DFT results

amorphous InGaZnO4, Zn atom (with a share of the trapped electrons; neighbours O at 2.03, 2.03 and 2.30 Å; nearest metal Ga at 2.55 Å; 5.51 Å from the defect) at interstitial H (charge -1; as a hydroxyl; nearest metals Zn at 2.5 Å, Zn at 2.5 Å, Ga at 2.7 Å, In at 2.9 Å and Ga at 3.0 Å)
functional: DFT (r2SCAN)
remark: not checked against measurements; a learned potential made the glass; it may ionize in a larger cell; metals trap two of the electrons, and in HSE06 such forms are almost never as stable as charge +1; without the cell's charged background, about 0.2 eV higher per unit of positive charge; with the core hole its sign may differ
initial-state Zn 1s core-level shift (CLS) from the mean Zn binding energy in the defect-free film: 0.52 eV
initial-state ΔBE(Zn 1s) vs. the same atom without the defect: -0.22 eV